Si(CH3)4 + OH → Si(CH2)(CH3)3 + H2O (abstraction, gas phase) by ωB97M-V//ωB97X-D3(BJ) -> Eckart tunneling correction factor for the highest transition state at 100 °C 1.1, Eckart tunneling correction factor for the highest transition state at 200 °C 1.1, Eckart tunneling correction factor for the highest transition state at 300 °C 1.1, Eckart tunneling correction factor for the highest transition state at 400 °C 1
oxidative addition reaction RhCl(CO) + NH3 → RhH(NH2)Cl(CO) in the gas phase by ωB97M-V//ωB97X-D3(BJ) -> ratio of the Eckart tunneling-corrected to the uncorrected rate constant at 100 °C (highest TS, singlet pathway) 1.9, ratio of the Eckart tunneling-corrected to the uncorrected rate constant at 200 °C (highest TS, singlet pathway) 1.5, ratio of the Eckart tunneling-corrected to the uncorrected rate constant at 300 °C (highest TS, singlet pathway) 1.3, ratio of the Eckart tunneling-corrected to the uncorrected rate constant at 400 °C (highest TS, singlet pathway) 1.2
gas-phase silylation Rh(acac)(cod) + Si2H6 → Rh(SiH3)(cod) + SiH3OC(CH3)(CHC(CH3)(O)), acac: acetylacetonate, cod: 1,5-cyclooctadiene by ωB97M-V//ωB97X-D3(BJ) -> Eckart tunneling correction factor for the highest transition state at 100 °C 1, Eckart tunneling correction factor for the highest transition state at 200 °C 1, Eckart tunneling correction factor for the highest transition state at 300 °C 1, Eckart tunneling correction factor for the highest transition state at 400 °C 1
silylation channel of the gas-phase IrCl(CO)3 + SiH4 reaction leading to Ir(SiH3)(CO)3 + HCl by ωB97M-V//ωB97X-D3(BJ) -> Eckart tunneling correction factor for the highest transition state at 100 °C 1.2, Eckart tunneling correction factor for the highest transition state at 200 °C 1.1, Eckart tunneling correction factor for the highest transition state at 300 °C 1.1, Eckart tunneling correction factor for the highest transition state at 400 °C 1.1
insertion channel of the gas-phase SiH2 + MoOCl3 reaction leading to MoO(SiH2Cl)Cl2 by ωB97M-V//ωB97X-D3(BJ) -> Eckart tunneling correction factor for the highest transition state at 100 °C 1, Eckart tunneling correction factor for the highest transition state at 200 °C 1, Eckart tunneling correction factor for the highest transition state at 300 °C 1, Eckart tunneling correction factor for the highest transition state at 400 °C 1
gas-phase ligand exchange Ni(CH2CHCH2)Cp + Al(CH3)3 → Ni(CH2CHCH2)(CH3) + Al(CH3)2Cp by ωB97M-V//ωB97X-D3(BJ) -> Eckart tunneling correction factor for the highest transition state at 100 °C 1, Eckart tunneling correction factor for the highest transition state at 200 °C 1, Eckart tunneling correction factor for the highest transition state at 300 °C 1, Eckart tunneling correction factor for the highest transition state at 400 °C 1
gas-phase reaction Ru(C2H5)Cp(CO)2 + cyclo[NHSiH2NHSiH2] → Ru(NHSiH2NHSiH2CH2CH3)Cp(CO)2, second reactant: a molecular model of a silazane ring of two Si; surface modeled: silicon nitride by ωB97M-V//ωB97X-D3(BJ) -> Eckart tunneling correction factor for the highest transition state at 100 °C 1, Eckart tunneling correction factor for the highest transition state at 200 °C 1, Eckart tunneling correction factor for the highest transition state at 300 °C 1, Eckart tunneling correction factor for the highest transition state at 400 °C 1
ligand-exchange pathway from SiF4 + AlH3 to SiHF3 + AlH2F in the gas phase by ωB97M-V//ωB97X-D3(BJ) -> Eckart tunneling correction factor for the highest transition state at 100 °C 1, Eckart tunneling correction factor for the highest transition state at 200 °C 1, Eckart tunneling correction factor for the highest transition state at 300 °C 1, Eckart tunneling correction factor for the highest transition state at 400 °C 1
the gas-phase protolysis Nb(CH3)3Cl2 + HCl → Nb(CH3)2Cl3 + CH4 by ωB97M-V//ωB97X-D3(BJ) -> Eckart tunneling correction factor for the highest transition state at 100 °C 1.4, Eckart tunneling correction factor for the highest transition state at 200 °C 1.2, Eckart tunneling correction factor for the highest transition state at 300 °C 1.1, Eckart tunneling correction factor for the highest transition state at 400 °C 1.1
the gas-phase oxidative addition Ru(CH2CHCH2)2 + SiH2Cl2 → RuH(CH2CHCH2)2(SiHCl2) by ωB97M-V//ωB97X-D3(BJ) -> Eckart tunneling correction factor for the highest transition state at 100 °C 1, Eckart tunneling correction factor for the highest transition state at 200 °C 1, Eckart tunneling correction factor for the highest transition state at 300 °C 1, Eckart tunneling correction factor for the highest transition state at 400 °C 1
gas-phase abstraction Cu(iPr-amd) + CH3 → Cu(CH3CH(CH3)NC(CH2)NCH(CH3)CH3) + CH4, iPr-amd: N,N'-diisopropylacetamidinate by ωB97M-V//ωB97X-D3(BJ) -> Eckart tunneling correction factor for the highest transition state at 100 °C 9.8, Eckart tunneling correction factor for the highest transition state at 200 °C 3.8, Eckart tunneling correction factor for the highest transition state at 300 °C 2.4, Eckart tunneling correction factor for the highest transition state at 400 °C 1.9
the gas-phase ligand exchange Ti(N(CH3)2)4 + SiH2Cl2 → Ti(N(CH3)2)3Cl + SiH2ClN(CH3)2 by ωB97M-V//ωB97X-D3(BJ) -> Eckart tunneling correction factor for the highest transition state at 100 °C 1, Eckart tunneling correction factor for the highest transition state at 200 °C 1, Eckart tunneling correction factor for the highest transition state at 300 °C 1, Eckart tunneling correction factor for the highest transition state at 400 °C 1